Calculated properties

When a neutral V atom interacting with a neutral Rb atom in vacuum (lowest-lying state found, central collision (b = 0), energy in the centre-of-mass frame) is calculated with scalar-relativistic r2SCAN (remark: not checked against measurements), the distance of closest approach (at 1000 eV) is 0.565 Å and the distance of closest approach (at 3000 eV) is 0.3898 Å. When a neutral Ga atom interacting with a neutral Pd atom in vacuum (lowest-lying state found, central collision (b = 0), energy in the centre-of-mass frame) is calculated with scalar-relativistic CCSD(T) (remark: not checked against measurements), the distance of closest approach (at 1 eV) is 1.760 Å, the distance of closest approach (at 3 eV) is 1.684 Å, the distance of closest approach (at 10 eV) is 1.532 Å, the distance of closest approach (at 30 eV) is 1.338 Å, the distance of closest approach (at 100 eV) is 1.096 Å and the distance of closest approach (at 300 eV) is 0.856 Å. When a neutral V atom interacting with a neutral Cs atom in vacuum (lowest-lying state found, central collision (b = 0), energy in the centre-of-mass frame) is calculated with scalar-relativistic PBE0 (remark: not checked against measurements), the distance of closest approach (at 1 eV) is 2.267 Å, the distance of closest approach (at 3 eV) is 2.022 Å, the distance of closest approach (at 10 eV) is 1.727 Å, the distance of closest approach (at 30 eV) is 1.448 Å, the distance of closest approach (at 100 eV) is 1.139 Å and the distance of closest approach (at 300 eV) is 0.873 Å. When a neutral Ti atom interacting with a neutral W atom in vacuum (lowest-lying state found, central collision (b = 0), energy in the centre-of-mass frame) is calculated with scalar-relativistic Hartree-Fock (remark: not checked against measurements), the distance of closest approach (at 300 eV) is 0.842 Å, the distance of closest approach (at 1000 eV) is 0.622 Å and the distance of closest approach (at 3000 eV) is 0.4452 Å.